[r2SCAN] Nb2V3Al (P63/mmc), (10-10) surface, 12.7 Å film: specific surface energy = 2.59 J m⁻²
[HISS] CoNi3Cu2(11-20) slab (P3m1), 7.4 Å thick (remark: doubtful: it includes the strain energy of another functional's geometry): specific surface energy = 1.25 J m⁻²
[SCAN+rVV10] LaYAuZn(110) slab (P4mm), 5.1 Å thick (remark: doubtful: it includes the strain energy of another functional's geometry): specific surface energy = 1.13 J m⁻²
[r²SCAN+SOC] In5PAs2Sb2(100) slab (Imm2), 8.8 Å thick (remark: doubtful: it includes the strain energy of another functional's geometry): specific surface energy = 0.50 J m⁻²
[PBEsol+D3(BJ)] LaUAs2 (P4/mmm), (110) surface, 8.8 Å film (remark: doubtful: it includes the strain energy of another functional's geometry): specific surface energy = 1.29 J m⁻²
[r2SCAN] lanthanum scandate(001) slab (P21/m), 19.2 Å thick: specific surface energy = 0.69 J m⁻²
[rev-vdW-DF2] K2PbSnAs2(11-20) slab (P3m1), 10.5 Å thick (remark: doubtful: it includes the strain energy of another functional's geometry): specific surface energy = 0.52 J m⁻²
[PET-OMat-S (machine-learned potential)] BaMgSnAs2(100) slab (Cmc21), 4.5 Å thick: specific surface energy = 0.39 J m⁻²
[r2SCAN] ScHfN(11-20) slab (P3m1), 6.4 Å thick: specific surface energy = 1.99 J m⁻²
[optB86b-vdW] Co2PtAl3 (P4/mmm), (101) surface, 10.7 Å film (remark: doubtful: it includes the strain energy of another functional's geometry): specific surface energy = 2.55 J m⁻²
[r2SCAN] Pd2TeSe2S(100) slab (P21), 6.1 Å thick (remark: doubtful: it includes the strain energy of another functional's geometry): specific surface energy = 0.35 J m⁻²
[HSE06] Ba3O(110) slab (Cmme), 6.0 Å thick (remark: doubtful: it includes the strain energy of another functional's geometry): specific surface energy = 0.31 J m⁻²
[PBEsol] MoCoNi2Si5 (I-4m2), (100) surface, 5.6 Å film: specific surface energy = 1.94 J m⁻²
[PET-OMat-S (machine-learned potential)] LiSrBi(100) slab (Pnma), 4.0 Å thick (remark: doubtful: the cells may differ in a second way, such as a distortion that only some of them made, so their differences needn't come from the stated change): specific surface energy = 0.47 J m⁻²
[PBEsol] PtNi2CuAl2 (P4mm), (110) surface, 4.1 Å film: specific surface energy = 1.72 J m⁻²
[WC] Cs2TeI4 (I4/mmm), (101) surface, 12.9 Å film (remark: doubtful: it includes the strain energy of another functional's geometry): specific surface energy = 0.07 J m⁻²
[AM05] BaLa2Se3(10-10) slab (P-3m1), 7.5 Å thick (remark: doubtful: it includes the strain energy of another functional's geometry): specific surface energy = 1.20 J m⁻²
[r2SCAN] Pt2Cu(0001) slab (P63/mmc), 19.7 Å thick: specific surface energy = 1.10 J m⁻²
[HSE03] BaSr8Ca4 (I4/m), (100) surface, 7.4 Å film (remark: doubtful: it includes the strain energy of another functional's geometry): specific surface energy = 0.41 J m⁻²
[PET-OMat-S+D3(BJ) (machine-learned potential)] RhAsS(010) slab (Pca21), 11.5 Å thick: specific surface energy = 1.78 J m⁻²
[PBEsol] TaNb2CrN2 (P4/nmm), (100) surface, 4.6 Å film: specific surface energy = 2.98 J m⁻²
[HSE06] ScB4(100) slab (P4/mbm), 13.8 Å thick (remark: doubtful: it includes the strain energy of another functional's geometry): specific surface energy = 2.64 J m⁻²
[PBEsol] YNiGe2(100) slab (Cmcm), 10.1 Å thick: specific surface energy = 1.42 J m⁻²
[PBEsol] Zr3Sn(111) slab (Pm-3m), 15.3 Å thick: specific surface energy = 1.52 J m⁻²